Simulation summary

Crystal; Symmetry; Case; Functional; Remark; Result
Sr3Ti2RuO9; P-3m1; Rb substituting for Sr (site 2 of 2), 1 in 6; SCAN+rVV10; -; "DOS near E_F (about ±0.4 eV) 0.124 states/eV per atom; spin polarization around the Fermi energy -98.72 %; net spin magnetic moment per cell 5 μ_B; largest atomic spin magnetic moment 1.795 μ_B"
Y₂AuZn₇ intermetallic; C222; In-on-Zn substitution (In_Zn) (site 2 of 5), 1/21 substitution; r2SCAN+rVV10; -; DOS near E_F (about ±0.4 eV) 0.480 states/eV per atom
Ta₄Mo₃ intermetallic; I4/mmm; neutral Ta vacancy defect (v_Ta) (8-fold site), periodic cell with 35 atoms; GAM; -; DOS near E_F (about ±0.4 eV) 1.005 states/eV per atom
V3RuCN; C2; -; rev-vdW-DF2; doubtful: the average over energy may be far from the value at the Fermi level itself, and can even change the other way; DOS near E_F (about ±0.4 eV) 0.688 states/eV per atom